| Compound | System | Functional | Remark | Result |
|---|---|---|---|---|
| Ti(NEtMe)4 adsorbed on hydroxylated α-Al2O3(0001), with 15.3 bridging OH per nm² | coverage 0.73 per nm², intact | r²SCAN+rVV10 | not checked against measurements | electronic adsorption energy ΔE_ads, exothermic negative -1.03 eV |
| adsorbed Si(CH3)3(N(CH3)2) on W(110) | - | RPBE//rev-vdW-DF2 | the same calculation in rev-vdW-DF2 missed its lab check | adsorbate binding energy (negative = attractive) 0.46 eV; E_form using CH4, NH3, SiH4 and H2 gases as references 3.59 eV |
| CO2 adsorbed on bare Ru(0001) | coverage 0.99 per nm², intact | rev-vdW-DF2 | the same calculation in r2SCAN+rVV10 missed its lab check | electronic adsorption energy ΔE_ads, exothermic negative -0.50 eV |
| distorted cubic TaN(100), bare, with adsorbed SiH4 | undissociated, 0.65 molecules/nm² | RPBE | the same calculation in r2SCAN+rVV10 missed its lab check; distant slab atoms move, so it may depend on the cell's size; the thin slab distorts; the surface is metastable, as it has a lower form; at best metastable, as a reacted form is lower in r2SCAN+rVV10 | electronic adsorption energy ΔE_ads, exothermic negative -0.26 eV |
| SiMe3(OMe) adsorbed on bare Si(100), with buckled dimers (p(2×2)) | undissociated, 0.85 molecules/nm² | r²SCAN+rVV10 | this method missed its lab check; at best metastable, as a reacted form is lower in r2SCAN+rVV10 | electronic adsorption energy ΔE_ads, exothermic negative -1.38 eV |
| SiMe3F adsorbed on α-cristobalite SiO2(101) with 2.4 OSiMe3 and 2.4 OH per nm² | undissociated, 0.61 molecules/nm² | ωB97M-V//r²SCAN+rVV10 | not checked against measurements; distant slab atoms move, so it may depend on the cell's size; one of several forms of this termination | electronic adsorption energy ΔE_ads, exothermic negative -0.51 eV |
| SiMe3(OEt) adsorbed on hydroxylated monoclinic HfO2(-111), with 2.3 terminal OH and 2.3 bridging OH per nm² | coverage 0.76 per nm², intact | rev-vdW-DF2//r²SCAN+rVV10 | not checked against measurements | electronic adsorption energy ΔE_ads, exothermic negative -1.02 eV |
| SiMe3(OEt) adsorbed on bare Cu2O(111) | undissociated, 0.81 molecules/nm² | HSE06-D3//r²SCAN+rVV10 | not checked against measurements | electronic adsorption energy ΔE_ads, exothermic negative -1.43 eV |
| BuNH2 adsorbed on diamond(100)-(2×1), with one H on each dimer atom | coverage 0.99 per nm², intact | rev-vdW-DF2//r²SCAN+rVV10 | not checked against measurements | electronic adsorption energy ΔE_ads, exothermic negative -0.38 eV |
| O atom adsorbed on the clean Ta(110) surface | adsorbate surface density 0.81 × 10¹⁸ m⁻² | RPBE | the same calculation in r2SCAN+rVV10 missed its lab check | electronic adsorption energy ΔE_ads, exothermic negative -7.58 eV; E_ads (vs. ½ O2) -4.68 eV |
| ZrCp2Me2 adsorbed on bare Cu(111) | coverage 1.14 per nm², intact | rev-vdW-DF2 | the same calculation in r2SCAN+rVV10 missed its lab check | electronic adsorption energy ΔE_ads, exothermic negative -0.73 eV |
| Co(CO)4 on Si-precovered (16.1 nm⁻²), Si-terminated CoSi2(111) | lateral cell area: 1.12 nm² | r²SCAN+rVV10//rev-vdW-DF2 | the same calculation in rev-vdW-DF2 missed its lab check on clean surfaces | adsorbate binding energy (negative = attractive) -1.71 eV; E_ads − E_ads(clean surface), positive if weaker 0.37 eV |
| AlMe2Cl adsorbed on bare Si0.5Ge0.5(100), with buckled dimers (p(2×2)) | undissociated, 0.82 molecules/nm² | HSE06-D3//r²SCAN+rVV10 | the same calculation in r2SCAN+rVV10 missed its lab check; one random arrangement of the alloy; counts from the monomer, though the vapour can be largely dimers; at best metastable, as a reacted form is lower in r2SCAN+rVV10 | electronic adsorption energy ΔE_ads, exothermic negative -1.96 eV |
| SiHMe3 adsorbed on bare Co(0001) | undissociated, 1.19 molecules/nm² | vdW-DF2 | the same calculation in r2SCAN+rVV10 missed its lab check; at best metastable, as a reacted form is lower in r2SCAN+rVV10 | electronic adsorption energy ΔE_ads, exothermic negative -0.35 eV |
| HNMe2 adsorbed on chlorinated rutile TiO2(110), with 2.6 terminal Cl and 2.6 bridging Cl per nm² | undissociated, 0.87 molecules/nm² | rev-vdW-DF2//r²SCAN+rVV10 | not checked against measurements; depends on the slab's thickness | electronic adsorption energy ΔE_ads, exothermic negative -1.41 eV |
| CH4 on the CH3-modified RuAl(100) slab (aluminum termination, initial CH3 surface density 5.6 per nm²) | lateral cell area: 1.07 nm² | optB88-vdW//rev-vdW-DF2 | the same calculation in rev-vdW-DF2 missed its lab check on clean surfaces | adsorbate binding energy (negative = attractive) -0.21 eV; E_ads − E_ads(clean surface), positive if weaker -0.06 eV |
| CO2 adsorbed on the hydroxylated monoclinic ZrO2 (-111) surface (4.5 bridging OH/nm²) | undissociated, 0.75 molecules/nm² | RPBE-D3//r²SCAN+rVV10 | not checked against measurements; a bond of the surface opens | electronic adsorption energy ΔE_ads, exothermic negative -0.39 eV |
| SiI2(ads) on (Co,Si)-terminated CoSi(100) with O preadsorbed at 7.7 nm⁻² | lateral cell area: 1.17 nm² | RPBE//rev-vdW-DF2 | the same calculation in rev-vdW-DF2 missed its lab check on clean surfaces; the surface itself rearranges; the layer rearranges into a higher form than its reference, and a lower one may exist; the layer has a lower arrangement that the search missed | adsorbate binding energy (negative = attractive) -1.44 eV |
| (benzene)(1,3-cyclohexadiene)ruthenium adsorbed on amorphous Si3N4 with 4.3 NH2 and 4.3 NH per nm² | coverage 0.86 per nm², intact | RPBE-D3//r²SCAN+rVV10 | not checked against measurements; one small patch, and a learned potential made the glass; the surface is metastable, as it has a lower form | electronic adsorption energy ΔE_ads, exothermic negative -0.92 eV |
| SiCl3CH3 adsorbed on Si-terminated Mo5Si3(110) | - | r²SCAN+rVV10//rev-vdW-DF2 | the same calculation in rev-vdW-DF2 missed its lab check | adsorbate binding energy (negative = attractive) -0.45 eV; E_form using CH4, SiH4, HCl and H2 gases as references -2.94 eV |
| EtOH adsorbed on fluorinated β-Ga2O3(010), with 2.9 terminal F and 8.7 bridging F per nm² | undissociated, 0.73 molecules/nm² | r²SCAN+rVV10 | not checked against measurements; the surface is metastable, as it has a lower form | electronic adsorption energy ΔE_ads, exothermic negative -1.95 eV |
| adsorbed AsH3 on 4H-SiC(0001):OH with every surface Si site bearing one OH | undissociated, 1.02 molecules/nm² | ωB97M-V//r²SCAN+rVV10 | not checked against measurements; an idealized termination | electronic adsorption energy ΔE_ads, exothermic negative -0.23 eV |
| SiH4 on Si-precovered Rh(111) (9.9 Si/nm²) | lateral cell area: 1.01 nm² | r²SCAN+rVV10//rev-vdW-DF2 | the same calculation in rev-vdW-DF2 missed its lab check on clean surfaces; the slab's lower magnetic state isn't used | adsorbate binding energy (negative = attractive) -0.25 eV |
| CoCp2 adsorbed on Ir(111), with a quarter layer of O in fcc hollows (2×2) | undissociated, 0.98 molecules/nm² | rev-vdW-DF2 | not checked against measurements | electronic adsorption energy ΔE_ads, exothermic negative -1.83 eV |